Q: What does r²SCAN on r²SCAN+rVV10 geometries give for a surface Si atom (bonded to 3 Co and Si, and to N of the adsorbate; level with the adsorbate-free surface's top heavy atom) beside intact adsorbed Sn(NMe2)4 on CoSi2(111) (bare, Si-Co-Si termination) (coverage 0.91 per nm²) (remark: partly dissociated, with a bond stretched by over 18%; at best metastable, as a reacted form is lower)?
A: The atoms-in-molecules (AIM) charge on Si in the ground state is 0.89 e and the q_Bader(Si) with the core hole (hole charge included) is 0.05 e.

Task: estimate the r²SCAN on r²SCAN+rVV10 geometries result for a surface Si atom (bonded to 6 Ni, and to Ti of the adsorbate; 1.4 Å below the adsorbate-free surface's top heavy atom) beside reacted TiCl4 (split into Cl3Ti (on Ni and Si) and Cl (on Si)) on clean NiSi(010) slab (Miller indices referred to the Pnma cell with b shortest) (coverage 0.89 per nm²) (remark: the thin slab distorts; the surface is metastable, as it has a lower form; other products may be lower).
Answer: atoms-in-molecules (AIM) charge on Si in the ground state 0.28 e and q_Bader(Si) with the core hole (hole charge included) -0.47 e

Q: What does r²SCAN on r²SCAN+rVV10 geometries give for a surface Si atom (bonded to 3 Si, and to C of the adsorbate; 0.3 Å below the adsorbate-free surface's top heavy atom) beside intact adsorbed CoCp(CO)2 on clean Si(100)-p(2×2) surface with asymmetric dimers (coverage 0.85 per nm²) (remark: partly dissociated, with a bond stretched by over 18%)?
A: The atoms-in-molecules (AIM) charge on Si in the ground state is 0.85 e and the q_Bader(Si) with the core hole (hole charge included) is -0.69 e.

Task: estimate the r²SCAN on r²SCAN+rVV10 geometries result for a surface Si atom (bonded to Si and 2 Ge, and to I of the adsorbate; 0.6 Å below the adsorbate-free surface's top heavy atom) beside reacted SiH2I2 (split into H2ISi (on Ge and Si) and I (on Si)) on Si0.5Ge0.5(100)-p(2×2) (clean, asymmetric-dimer model) (coverage 0.82 per nm²) (remark: one random arrangement of the alloy; other products may be lower).
Answer: atoms-in-molecules (AIM) charge on Si in the ground state 0.16 e and q_Bader(Si) with the core hole (hole charge included) -0.59 e

Task: estimate the r²SCAN on r²SCAN+rVV10 geometries result for a Si atom (in Cl3Si; bonded to 3 Cl, and to O of the surface) of the adsorbed product of the step O-H* + SiCl4 → O-SiCl3* + HCl on hydroxylated α-Al2O3(0001) slab carrying 15.3 bridging OH groups per square nanometer of surface (coverage 0.73 per nm²) (remark: the product may have lower forms).
Answer: atoms-in-molecules (AIM) charge on Si in the ground state 2.99 e, q_Bader(Si) with the core hole (hole charge included) 2.61 e and screening electrons gained by the adsorbate with the core hole (Bader count, which overstates charge transfer) 0.31

Q: What does r²SCAN on r²SCAN+rVV10 geometries give for a Si atom (in Cl3Si; bonded to 3 Cl, and to O of the surface) of reacted SiCl4 (split into Cl3Si (on O) and Cl (on Si)) on amorphous SiO2 surface at a coverage of 4.1 Si-CH3 groups per nm² (coverage 0.69 per nm²) (remark: one small patch, and a learned potential made the glass; other products may be lower)?
A: The atoms-in-molecules (AIM) charge on Si in the ground state is 3.01 e, the q_Bader(Si) with the core hole (hole charge included) is 2.68 e and the screening electrons gained by the adsorbate with the core hole (Bader count, which overstates charge transfer) is 0.24.

Task: estimate the r²SCAN on r²SCAN+rVV10 geometries result for a Si atom (in C6H15O3Si; bonded to 3 O, and to O of the surface) of reacted Si(OEt)4 (split into C6H15O3Si (on O and Zn) and C2H5O (on Zn)) on pristine surface of amorphous InGaZnO4 (coverage 0.86 per nm²) (remark: one small patch, and a learned potential made the glass; other products may be lower).
Answer: atoms-in-molecules (AIM) charge on Si in the ground state 3.19 e, q_Bader(Si) with the core hole (hole charge included) 3.39 e and screening electrons gained by the adsorbate with the core hole (Bader count, which overstates charge transfer) 0.28

Q: What does r²SCAN on r²SCAN+rVV10 geometries give for a surface Si atom (bonded to 3 N, and to O of the adsorbate; 1.8 Å below the adsorbate-free surface's top heavy atom) beside reacted atomic O (turned into H2NO (with NH2 from the slab, on Si)) on β-Si3N4(10-10) surface with 4.5 NH2 and 4.5 NH groups per nm² (coverage 0.76 per nm²) (remark: other products may be lower)?
A: The atoms-in-molecules (AIM) charge on Si in the ground state is 3.11 e and the q_Bader(Si) with the core hole (hole charge included) is 3.14 e.

Q: What does r²SCAN on r²SCAN+rVV10 geometries give for a Si atom (in SiH3; bonded to 3 H, and to 3 Mo of the surface) of the adsorbed product of the step SiH4 → SiH3* + H* on bare (110)-oriented molybdenum surface (coverage 0.89 per nm²) (remark: the product may have lower forms)?
A: The atoms-in-molecules (AIM) charge on Si in the ground state is 1.20 e, the q_Bader(Si) with the core hole (hole charge included) is 0.21 e and the screening electrons gained by the adsorbate with the core hole (Bader count, which overstates charge transfer) is 1.07.

Q: What does r²SCAN on r²SCAN+rVV10 geometries give for a Si atom (bonded to 3 H and N) of intact adsorbed SiH3(NiPr2) on bare Ru(0001) (coverage 0.99 per nm²) (remark: at best metastable, as a reacted form is lower; the hole is probably overscreened in this small cell; a charge-transfer final state, so the main line may lie higher)?
A: The q_Bader(Si) with the core hole (hole charge included) is 2.04 e and the screening electrons gained by the adsorbate with the core hole (Bader count, which overstates charge transfer) is 0.43.

Task: estimate the r2SCAN result for C_{i}–N_{i} in 4H-silicon carbide (4H polytype, charge +1, on the Si site with 4 C at 1.89 to 1.90 Å and the C site with 4 Si at 1.88 to 1.90 Å, atom: Si with 1 N at 1.82 Å and 3 C at 1.85 to 1.87 Å, 1.8 Å from the defect).
Answer: QTAIM atomic charge of Si in the ground state 2.80 e and Bader charge difference Δq of Si (defective minus pristine crystal) 0.06 e

Q: What does r2SCAN give for F on O's site in HfSiO4 (I41/amd) (charge +1, atom: Si with 3 O at 1.59 Å and 1 F at 1.68 Å, 1.7 Å from the defect)?
A: The QTAIM atomic charge of Si in the ground state is 3.19 e and the Bader charge difference Δq of Si (defective minus pristine crystal) is 0.00 e.

Q: What does r2SCAN give for C on N's site in Si2N2O (Cmc21) (charge +1)?
A: The Si Bader charge averaged over 3 atoms located 1.8 Å from the center of the defect is 3.08 e, the atoms-in-molecules (AIM) charge of one oxygen atom 2.7 Å from the defect's center is -1.61 e, the mean Bader charge on the 2 N atoms in the lower-valued of 2 groups at 2.8 Å from the defect centre is -2.30 e, the q_Bader(N) at 2.8 Å from the defect centre (mean of 2 atoms, higher-valued of 2 distinct sets there) is -2.23 e, the O Bader charge averaged over 2 atoms located 2.8 Å from the center of the defect is -1.62 e and the N Bader charge averaged over 2 atoms located 2.9 Å from the center of the defect is -2.27 e.